Computed values

Task: estimate the DD-PBE0 on HSE06 geometries result for the C_{Si}–V_{Si} complex in 3C-SiC (3C polytype, charge -1, spin 3/2, about Cs symmetry, nucleus: Si with 4 C at 1.87 to 1.91 Å, 1.89 Å from the atom with the most spin, mean of 2 alike) (remark: the isotropic part lacks core polarization).
Answer: Si-29 contact hyperfine constant 10.4 MHz and ²⁹Si dipolar hyperfine coupling T (A∥ = a_iso + 2T) 0.23 MHz

Q: What does PBEsol on HSE06 geometries give for Au on Si's site next to Ge on Si's site in diamond cubic Si [Fd-3m] (charge 0, spin 3/2, about C3v symmetry, nucleus: Si with 4 Si at 2.35 to 2.36 Å, 6.02 Å from the atom with the most spin, mean of 3 alike) (remark: the ground state is unsure; the isotropic part lacks core polarization)?
A: The Si-29 contact hyperfine constant is -6.93 MHz and the ²⁹Si dipolar hyperfine coupling T (A∥ = a_iso + 2T) is -1.40 MHz.